half-Heusler LiMgBi [F-43m] was studied in DFT (PBEsol), where its Hill-averaged shear modulus GH equals 22.72 GPa, its Hill Young's modulus EH equals 55.78 GPa, its second-order elastic constant C11 equals 58.70 GPa, its second-order elastic constant C12 equals 21.81 GPa and its second-order elastic constant C44 equals 26.13 GPa. Within PET-OMat-S+D3(BJ) (machine-learned potential), B6SbP5 [P31m] is found to have a Hill-averaged shear modulus GH of 141.9 GPa, a Hill Young's modulus EH of 325.0 GPa, a Γ-point frequency of the computational cell's topmost phonon branch of 845.9 1/cm, an alloy formation enthalpy from the P63mc parent compounds BP and BSb of 45.28 meV atom⁻¹, a Voigt-Reuss-Hill Poisson ratio ν_VRH of 0.145 and an empirical Vickers hardness estimate of 21.43 GPa. Within SevenNet-l3i5 (machine-learned potential), MgLa2ZrO6 [R3] is found to have a Hill-averaged shear modulus GH of 60.61 GPa, a Hill Young's modulus EH of 152.8 GPa, a second-order elastic constant C11 of 237.7 GPa, a second-order elastic constant C12 of 108.5 GPa, a second-order elastic constant C13 of 54.67 GPa and a second-order elastic constant C33 of 122.8 GPa. InSb3SSe5 [Cm] was studied in PET-OMAD-S+D3(BJ) (machine-learned potential), where its Hill-averaged shear modulus GH equals 22.67 GPa, its Hill Young's modulus EH equals 58.79 GPa, its Γ-point frequency of the computational cell's topmost phonon branch equals 211.7 1/cm and its Voigt-Reuss-Hill Poisson ratio ν_VRH equals 0.297. CaCrBr5Cl [P1] was studied in rVV10, where its Hill-averaged shear modulus GH equals 6.72 GPa, its Hill Young's modulus EH equals 17.89 GPa, its maximum spin magnetic moment on a single atom equals 2.442 Bohr magnetons and its Voigt-Reuss-Hill Poisson ratio ν_VRH equals 0.332. Within optB88-vdW, Ba2HFCl2 [P-4m2] is found to have a Hill-averaged shear modulus GH of 20.30 GPa, a Hill Young's modulus EH of 52.90 GPa, a second-order elastic constant C11 of 75.12 GPa, a second-order elastic constant C12 of 26.59 GPa and a second-order elastic constant C13 of 34.21 GPa. Within CAM-B3LYP, ordered Mg0.4Zn0.6S0.2Se0.8 [Cm] is found to have a Hill-averaged shear modulus GH of 27.51 GPa, a Hill Young's modulus EH of 71.70 GPa, a Voigt-Reuss-Hill Poisson ratio ν_VRH of 0.303, an aggregate compressional wave velocity VP of 4.840 km s⁻¹, a S-wave velocity of the polycrystalline material of 2.572 km s⁻¹ and a Debye characteristic temperature from elastic data of 298.0 K. vanadium(II) sulfide [P-6m2] was studied in PET-OMAD-S (machine-learned potential), where its Hill-averaged shear modulus GH equals 119.9 GPa, its Hill Young's modulus EH equals 292.4 GPa, its second-order elastic constant C11 equals 289.0 GPa, its second-order elastic constant C12 equals 97.54 GPa, its second-order elastic constant C13 equals 97.26 GPa and its second-order elastic constant C33 equals 420.3 GPa. HgGa4P4Se [R3m] was studied in PET-MAD-S 1.6 (machine-learned potential), where its Hill-averaged shear modulus GH equals 40.38 GPa, its Hill Young's modulus EH equals 102.0 GPa, its second-order elastic constant C11 equals 129.3 GPa, its second-order elastic constant C12 equals 41.25 GPa, its second-order elastic constant C13 equals 35.91 GPa and its second-order elastic constant C33 equals 161.7 GPa. Bi2Sb2S2Te3Se [Cm] was studied in rVV10, where its Hill-averaged shear modulus GH equals 19.35 GPa, its Hill Young's modulus EH equals 49.00 GPa, its Γ-point frequency of the computational cell's topmost phonon branch equals 205.9 1/cm, its alloy formation enthalpy from the Cm parent compounds BiSbSTe2 and BiSbSSe2 equals 14.40 meV atom⁻¹ and its Voigt-Reuss-Hill Poisson ratio ν_VRH equals 0.266. Within PET-OMAD-S (machine-learned potential), RuPt2Cd [P4/mmm] is found to have a Hill-averaged shear modulus GH of 83.71 GPa, a Hill Young's modulus EH of 221.4 GPa, a second-order elastic constant C11 of 365.4 GPa, a second-order elastic constant C12 of 112.7 GPa, a second-order elastic constant C13 of 158.2 GPa and a second-order elastic constant C33 of 287.8 GPa. Cs3NbSe3Te [R3m] was studied in MACE-MPA-0 (machine-learned potential), where its Hill-averaged shear modulus GH equals 4.21 GPa, its Hill Young's modulus EH equals 11.36 GPa, its second-order elastic constant C11 equals 14.09 GPa, its second-order elastic constant C12 equals 9.96 GPa, its second-order elastic constant C13 equals 11.78 GPa and its second-order elastic constant C33 equals 20.96 GPa. Within PET-OMat-S (machine-learned potential), LiNbTe2 [P63/mmc] is found to have a Hill-averaged shear modulus GH of 31.51 GPa, a Hill Young's modulus EH of 77.86 GPa, a second-order elastic constant C11 of 102.8 GPa, a second-order elastic constant C12 of 34.24 GPa, a second-order elastic constant C13 of 28.44 GPa and a second-order elastic constant C33 of 65.59 GPa. ordered Al0.4In0.2Ga0.4As [Cm] was studied in PET-OMAD-S (machine-learned potential), where its Hill-averaged shear modulus GH equals 32.86 GPa, its Hill Young's modulus EH equals 83.76 GPa, its Γ-point frequency of the computational cell's topmost phonon branch equals 348.0 1/cm, its alloy formation enthalpy from the Imm2 parent compounds Al3Ga2As5 and In3Ga2As5 equals 3.269 meV atom⁻¹, its Voigt-Reuss-Hill Poisson ratio ν_VRH equals 0.275 and its empirical Vickers hardness estimate equals 4.962 GPa. CrB-type ZrAl was studied in PET-OMAD-S (machine-learned potential), where its Hill-averaged shear modulus GH equals 59.65 GPa, its Hill Young's modulus EH equals 149.9 GPa, its Voigt-Reuss-Hill Poisson ratio ν_VRH equals 0.257, its aggregate compressional wave velocity VP equals 5.971 km s⁻¹, its S-wave velocity of the polycrystalline material equals 3.415 km s⁻¹ and its Debye characteristic temperature from elastic data equals 422.0 K. Within MACE-MPA-0+D3(BJ) (machine-learned potential), Ag2HgSnS2TeSe [Cm] is found to have a Hill-averaged shear modulus GH of 7.07 GPa, a Hill Young's modulus EH of 19.94 GPa, a Γ-point frequency of the computational cell's topmost phonon branch of 292.7 1/cm, an alloy formation enthalpy from the Fmm2 parent compounds Ag2HgSnS2Se2 and Ag2HgSnS2Te2 of -1.072 meV atom⁻¹, a Voigt-Reuss-Hill Poisson ratio ν_VRH of 0.410 and an aggregate compressional wave velocity VP of 2.751 km s⁻¹. Within PET-MAD-S 1.6 (machine-learned potential), ordered Ga0.2Al0.8P [I-4] is found to have a Hill-averaged shear modulus GH of 47.89 GPa, a Hill Young's modulus EH of 119.7 GPa, a second-order elastic constant C11 of 133.5 GPa, a second-order elastic constant C12 of 47.21 GPa, a second-order elastic constant C13 of 58.46 GPa and a second-order elastic constant C33 of 122.8 GPa. SrCaAgBi [F-43m] was studied in DFT (PBEsol), where its Hill-averaged shear modulus GH equals 21.87 GPa, its Hill Young's modulus EH equals 55.15 GPa, its second-order elastic constant C11 equals 69.79 GPa, its second-order elastic constant C12 equals 22.75 GPa, its second-order elastic constant C44 equals 20.83 GPa and its Voigt-Reuss-Hill Poisson ratio ν_VRH equals 0.261. ZrMoNiSi3 [Amm2] was studied in MACE-MPA-0 (machine-learned potential), where its Hill-averaged shear modulus GH equals 53.43 GPa, its Hill Young's modulus EH equals 143.0 GPa, its Voigt-Reuss-Hill Poisson ratio ν_VRH equals 0.339, its aggregate compressional wave velocity VP equals 5.980 km s⁻¹, its S-wave velocity of the polycrystalline material equals 2.955 km s⁻¹ and its Debye characteristic temperature from elastic data equals 401.1 K. Ga2GeS [I-42d] was studied in PET-MAD-S 1.6 (machine-learned potential), where its Hill-averaged shear modulus GH equals 31.08 GPa, its Hill Young's modulus EH equals 79.90 GPa, its second-order elastic constant C11 equals 86.71 GPa, its second-order elastic constant C12 equals 52.23 GPa, its second-order elastic constant C13 equals 45.73 GPa and its second-order elastic constant C33 equals 97.33 GPa. Within PET-OMAD-S (machine-learned potential), SrMg2SbBi [P3m1] is found to have a Hill-averaged shear modulus GH of 22.62 GPa, a Hill Young's modulus EH of 56.05 GPa, a second-order elastic constant C11 of 66.94 GPa, a second-order elastic constant C12 of 21.97 GPa, a second-order elastic constant C13 of 22.31 GPa and a second-order elastic constant C33 of 55.68 GPa. Within PET-MAD-S 1.6+D3(BJ) (machine-learned potential), Ga2Se5 [I4/m] is found to have a Hill-averaged shear modulus GH of 24.31 GPa, a Hill Young's modulus EH of 57.13 GPa, a second-order elastic constant C11 of 60.60 GPa, a second-order elastic constant C12 of -0.19 GPa, a second-order elastic constant C13 of 16.24 GPa and a second-order elastic constant C33 of 89.55 GPa. BiSO [I4/mmm] was studied in DFT (PBEsol), where its Hill-averaged shear modulus GH equals 21.27 GPa, its Hill Young's modulus EH equals 58.63 GPa, its second-order elastic constant C11 equals 146.9 GPa, its second-order elastic constant C12 equals 86.82 GPa and its second-order elastic constant C13 equals 39.68 GPa. Ca2BiIO6 [R3] was studied in SevenNet-0 (machine-learned potential), where its Hill-averaged shear modulus GH equals 26.89 GPa, its Hill Young's modulus EH equals 70.06 GPa, its second-order elastic constant C11 equals 106.4 GPa, its second-order elastic constant C12 equals 48.79 GPa, its second-order elastic constant C13 equals 35.97 GPa and its second-order elastic constant C33 equals 85.29 GPa. Ba2MgCaSe4 [P2/m] was studied in SevenNet-l3i5 (machine-learned potential), where its Hill-averaged shear modulus GH equals 18.39 GPa, its Hill Young's modulus EH equals 48.10 GPa, its Voigt-Reuss-Hill Poisson ratio ν_VRH equals 0.308, its aggregate compressional wave velocity VP equals 3.818 km s⁻¹, its S-wave velocity of the polycrystalline material equals 2.012 km s⁻¹ and its Debye characteristic temperature from elastic data equals 215.7 K. strontium hexafluorozirconate [P312] was studied in PET-MAD-S 1.6 (machine-learned potential), where its Hill-averaged shear modulus GH equals 13.51 GPa, its Hill Young's modulus EH equals 34.04 GPa, its second-order elastic constant C11 equals 28.71 GPa, its second-order elastic constant C12 equals 14.90 GPa, its second-order elastic constant C13 equals 22.50 GPa and its second-order elastic constant C33 equals 51.83 GPa. Cs3KH3Br [Pmmm] was studied in PET-MAD-S 1.6 (machine-learned potential), where its Hill-averaged shear modulus GH equals 5.48 GPa, its Hill Young's modulus EH equals 14.17 GPa, its Γ-point frequency of the computational cell's topmost phonon branch equals 647.0 1/cm, its Voigt-Reuss-Hill Poisson ratio ν_VRH equals 0.293, its aggregate compressional wave velocity VP equals 2.502 km s⁻¹ and its S-wave velocity of the polycrystalline material equals 1.353 km s⁻¹. Within r2SCAN meta-GGA, SrRu3Ga2 [P6/mmm] (remark: doubtful) is found to have a Hill-averaged shear modulus GH of 65.18 GPa, a Hill Young's modulus EH of 168.5 GPa, a second-order elastic constant C11 of 212.7 GPa, a second-order elastic constant C12 of 87.50 GPa, a second-order elastic constant C13 of 95.18 GPa and a second-order elastic constant C33 of 242.1 GPa. Within PET-OMAD-S (machine-learned potential), ordered InAs0.5Sb0.5 [P-4m2] is found to have a Hill-averaged shear modulus GH of 21.52 GPa, a Hill Young's modulus EH of 55.72 GPa, a second-order elastic constant C11 of 79.18 GPa, a second-order elastic constant C12 of 19.83 GPa, a second-order elastic constant C13 of 36.16 GPa and a second-order elastic constant C33 of 64.22 GPa. Within PET-OMAD-S (machine-learned potential), ordered MgSe0.5Te0.5 [R-3m] is found to have a Hill-averaged shear modulus GH of 34.99 GPa, a Hill Young's modulus EH of 86.37 GPa, an energy difference ΔE with respect to the R3m phase of -24.77 meV atom⁻¹, a Voigt-Reuss-Hill Poisson ratio ν_VRH of 0.234, an aggregate compressional wave velocity VP of 4.670 km s⁻¹ and a S-wave velocity of the polycrystalline material of 2.751 km s⁻¹. ZnAlGaSe2STe [P1] was studied in PET-MAD-S 1.6 (machine-learned potential), where its Hill-averaged shear modulus GH equals 26.05 GPa, its Hill Young's modulus EH equals 64.80 GPa, its Voigt-Reuss-Hill Poisson ratio ν_VRH equals 0.244, its aggregate compressional wave velocity VP equals 4.118 km s⁻¹, its S-wave velocity of the polycrystalline material equals 2.397 km s⁻¹ and its Debye characteristic temperature from elastic data equals 270.4 K. Within SevenNet-0 (machine-learned potential), Hg3Zn2Se5 [R3m] is found to have a Hill-averaged shear modulus GH of 13.00 GPa, a Hill Young's modulus EH of 35.68 GPa, a second-order elastic constant C11 of 65.94 GPa, a second-order elastic constant C12 of 35.81 GPa, a second-order elastic constant C13 of 33.94 GPa and a second-order elastic constant C33 of 80.56 GPa.